Simulation summary

HSE gives AgAl2O3Br (Cm) a B$_0$ of 64 GPa. MACE-MPA-0 (machine-learned potential) predicts that InGaAlVAs$_4$ (Pm, monoclinic) has a B$_0$ of 50 GPa. HSE gives SnSi$_3$GeO$_9$ (C2, monoclinic) a B$_0$ of 113 GPa. PET-MAD-S 1.6+D3(BJ) (machine-learned potential) gives Rb$_2$PdClF$_2$Br (Amm2, orthorhombic) a B$_0$ of 23 GPa. PET-OMat-S (machine-learned potential) gives HfTi$_2$V$_6$Mn$_3$ (Immm, orthorhombic) a B$_0$ of 172 GPa. HSE gives CaMn$_2$Si$_2$N (I4/mmm, tetragonal) (remark: not the ground state; doubtful) a B$_0$ of 74 GPa. EAM (force field) gives W$_7$Cu (C2/m, monoclinic) a B$_0$ of 260 GPa. GGA-PBEsol gives Ti$_3$Mo$_4$ (R$\bar{3}$m, rhombohedral) a B$_0$ of 190 GPa. PET-OMat-S (machine-learned potential) predicts that CaSc2Ir3 (P4/mmm) has a B$_0$ of 123 GPa. PET-OMat-S (machine-learned potential) gives cubic double perovskite Sr$_2$MnTeO$_6$ (remark: not the ground state) a B$_0$ of 114 GPa. HSE gives MnZn5 (Cmmm) a B$_0$ of 64 GPa. HSE gives CrAg3Se4 (P-43m) (remark: doubtful: the cell isn't fully relaxed) a B$_0$ of 18 GPa. GGA-PBEsol predicts that Ga$_2$Al$_2$BiSb$_3$ (C2, monoclinic) has a B$_0$ of 50 GPa. SevenNet-0 (machine-learned potential) gives Li3PSe4 (I-42m) a B$_0$ of 23 GPa. GGA-PBEsol predicts that Y$_2$Mn$_3$RuSi$_4$ (C222, orthorhombic) (remark: doubtful: it relaxed to a cell whose proportions differ from the given one's by over 8%) has a B$_0$ of 149 GPa. GGA-PBEsol gives Ga2SSe2 (Cm) a B$_0$ of 33 GPa.